{"compound": "Σ83 (119)[1-10] symmetric tilt grain boundary in rock-salt HfN", "method": "r²SCAN", "remark": "may depend on the cell's size", "smallest distance between two Hf atoms [Å]": 2.99, "shortest hafnium-nitrogen distance [Å]": 2.06, "smallest distance between two N atoms [Å]": 3.02}
{"compound": "Σ7 (21-30)[0001] symmetric tilt grain boundary in hcp Hf", "method": "r²SCAN", "smallest distance between two Hf atoms [Å]": 2.83}
{"compound": "monoclinic HfO2 with a (001) twin boundary", "method": "r²SCAN", "remark": "may depend on the cell's size", "smallest Hf-Hf interatomic spacing [Å]": 3.30, "min. Hf–O distance, d_min [Å]": 2.00, "smallest O-O interatomic spacing [Å]": 2.50}